Computed values

Al4 Co3 Rh1 (space group P4/mmm, #123), ruthenium incorporated on the rhodium sublattice (Ru_Rh), sublattice concentration 1/4 by GGA-PBEsol → substitutional energy 0.7 eV
Au7ZnIn2Sb2 (space group Fmmm), Pt substituting for Au (6-fold site), 1 in 14 by r2SCAN-L (remark: doubtful: it includes the strain energy of another functional's geometry) → substitutional energy -0.7 eV
As1 Ba1 Tl1 (space group P3m1, #156), cadmium incorporated on the thallium sublattice (Cd_Tl), sublattice concentration 1/9 by r²SCAN → substitutional energy 0.4 eV
ordered Si₀.₅Ge₀.₂₅Sn₀.₂₅ (space group P1, #1), magnesium incorporated on the tin sublattice (Mg_Sn) (next to 4 Si), sublattice concentration 1/8 by GGA-PBEsol → substitutional energy 0.3 eV
Sr2Ca6Ir (space group Fm-3m), Zr substituting for Ca, 1 in 24 by BEEF-vdW (remark: doubtful: it includes the strain energy of another functional's geometry) → substitutional energy 1.2 eV
Ag2 Cs2 S4 Ti1 (space group P4₂/mcm, #132), antimony incorporated on the titanium sublattice (Sb_Ti), sublattice concentration 1/4 by SCAN+rVV10 (remark: doubtful: it includes the strain energy of another functional's geometry) → substitutional energy 5.6 eV
Ti6NO (space group R-3), C substituting for O, 1 in 4 by HSE06 → substitutional energy 3.9 eV
Ca1 O4 Sc2 (space group Cmcm, #63), sodium incorporated on the calcium sublattice (Na_Ca), sublattice concentration 1/6 by r²SCAN → substitutional energy 5.0 eV
Cu2 Hg1 I4 (space group P4̄2m, #111), aluminum incorporated on the mercury sublattice (Al_Hg), sublattice concentration 1/4 by HSE06 (remark: doubtful: it includes the strain energy of another functional's geometry) → substitutional energy 0.1 eV
La3Rh2C2N3 (space group I4/mmm), Si substituting for C, 1 in 10 by GGA-PBEsol → substitutional energy -1.9 eV
ordered Sn₀.₃Ge₀.₁Si₀.₆ (space group Cm, #8), lead incorporated on the tin sublattice (Pb_Sn) (site 1 of 3), sublattice concentration 1/9 by HSE06 (remark: doubtful: it includes the strain energy of another functional's geometry) → substitutional energy 0.6 eV
CaAg6Ga4 (space group P-6m2), Ge substituting for Ga (9-fold site), 1 in 12 by r²SCAN → substitutional energy 0.5 eV
α-Co (space group P6₃/mmc, #194), substitutional hafnium (Hf_Co), sublattice concentration 1/36 by TM (remark: doubtful: it includes the strain energy of another functional's geometry) → substitutional energy 0.2 eV
Au2 Ga2 Sr1 (space group Cmme, #67), aluminum incorporated on the gallium sublattice (Al_Ga) (5-fold site), sublattice concentration 1/12 by GGA-PBEsol → substitutional energy -0.2 eV
Pd1 Ti1 (space group P4/mmm, #123), copper incorporated on the palladium sublattice (Cu_Pd), sublattice concentration 1/16 by r2SCAN+rVV10 → substitutional energy 1.0 eV
Nb1 O4 V1 (space group Pmma, #51), hafnium incorporated on the vanadium sublattice (Hf_V), sublattice concentration 1/4 by GGA-PBEsol → substitutional energy -2.2 eV
delafossite CuAlO₂ (space group R3̄m, #166), bromine incorporated on the oxygen sublattice (Br_O), sublattice concentration 1/14 by r²SCAN → substitutional energy 6.9 eV
O4 Si1 Zr1 (space group I4₁/amd, #141), chromium incorporated on the silicon sublattice (Cr_Si), sublattice concentration 1/8 by GGA-PBEsol → substitutional energy 3.8 eV
Ba2 Fe1 O6 Ti1 (space group Fm3̄m, #225), molybdenum incorporated on the titanium sublattice (Mo_Ti), sublattice concentration 1/4 by GGA-PBEsol → substitutional energy 2.2 eV
Ga2 Mg1 Te4 (space group I4̄, #82), cadmium incorporated on the magnesium sublattice (Cd_Mg), sublattice concentration 1/5 by PET-OMat-S (machine-learned potential) → substitutional energy 0.7 eV
SC16 GaAs, bismuth incorporated on the arsenic sublattice (Bi_As), sublattice concentration 1/16 by LDA (remark: doubtful: it includes the strain energy of another functional's geometry) → substitutional energy 1.0 eV
Co2 Fe1 Mn2 Ni7 (space group P4mm, #99), lithium incorporated on the manganese sublattice (Li_Mn) (next to 12 Ni), sublattice concentration 1/8 by MACE-MPA-0 (machine-learned potential) → substitutional energy 0.6 eV
Ir1 Nb1 (space group P4/mmm, #123), beryllium incorporated on the iridium sublattice (Be_Ir), sublattice concentration 1/16 by r²SCAN → substitutional energy 1.2 eV
ordered Zr₀.₆Ti₀.₄S₂ (space group P1̄, #2), phosphorus incorporated on the sulfur sublattice (P_S) (site 3 of 5), sublattice concentration 1/20 by LDA (remark: doubtful: it includes the strain energy of another functional's geometry) → substitutional energy 2.5 eV